{"compound": "Sr₃La₂O₆", "space_group": "C2/m", "method": "DFT-HSE06", "heat of formation [eV per atom]": -3.00}
{"compound": "La₃S₄", "space_group": "I4̄3d", "method": "r2SCAN+rVV10", "heat of formation [eV per atom]": -2.51, "measured": "formation enthalpy -401 kcal/mol (298 K)"}
{"compound": "Sc₃HfN₄", "space_group": "Cmmm", "method": "Ziman's formula (on r2SCAN's electron-phonon coupling, with PBEsol's spin-orbit correction)", "phonon-limited TCR at 300 K (r2SCAN, including any SOC correction) [% per K]": 0.525}
{"compound": "MnBe", "space_group": "Pm3̄m", "method": "DFT-PBEsol", "bulk elastic modulus [GPa]": 163}
{"compound": "hexagonal SrNiO3", "space_group": "P63/mmc", "method": "DFT-r2SCAN", "heat of formation [eV per atom]": -1.94}
{"compound": "Y₄NiRh₃BiTe₃", "space_group": "R3m", "system": "temperature: 300", "method": "Boltzmann equation in PET-MAD, on a structure that the potential relaxed and DFT didn't", "average lattice thermal conductivity at 300 K from the Boltzmann transport equation with a machine-learned potential [W/mK]": 1.99, "lattice contribution to the thermal conductivity at 300 K, maximum over all directions (Boltzmann transport, machine-learnt potential) [W/mK]": 2.22, "MLIP-BTE phonon thermal conductivity at 300 K, minimised over all directions [W/mK]": 1.87, "lattice thermal conductivity anisotropy ratio κ_max/κ_min at 300 K (BTE, machine-learned potential)": 1.18, "mean phonon thermal conductivity κph at 300 K for isotopically pure material (Boltzmann transport, machine-learned force field) [W/mK]": 1.99, "average phonon broadening relative to mode frequency at 300 K from the BTE with a machine-learning force field [%]": 1.67}
{"compound": "(110) Ta₂Ru₄ZnSn surface", "space_group": "I4₁/amd", "method": "DFT-r2SCAN", "surface energy γ [J/m2]": 2.48}
{"compound": "Be₅O₄F₂", "space_group": "Amm2", "method": "DFT-r2SCAN", "total magnetic moment per atom [Bohr magnetons per atom]": 0.00}
{"compound": "ThMgSbN", "space_group": "P4/nmm", "method": "DFT-HSE06", "theoretical electronic band gap [eV]": 1.23}
{"compound": "LiBaN", "space_group": "Pca2₁", "system": "temperature: 300", "method": "Boltzmann equation in r2SCAN+rVV10", "direction-averaged lattice thermal conductivity κL at 300 K from dispersion-corrected r2SCAN [W/mK]": 2.72, "minimum principal component of κph(300 K) from the BTE at the r²SCAN level [W/mK]": 1.27, "lattice thermal conductivity anisotropy ratio κ_max/κ_min at 300 K (BTE, r2SCAN)": 4.25, "mean relative phonon linewidth at 300 K (BTE, r2SCAN) [%]": 5.30, "relative coherence contribution to the lattice thermal conductivity at 300 K (BTE, r2SCAN) [%]": 16.00}
{"compound": "K2HfReO6", "space_group": "P-6m2", "system": "(11-20) surface", "method": "r2SCAN+rVV10", "surface energy γ [J/m2]": 0.87}
{"compound": "(100) LaFeGe₂O₇ surface", "space_group": "P2₁/c", "method": "r2SCAN+U", "surface energy γ [J/m2]": 0.91}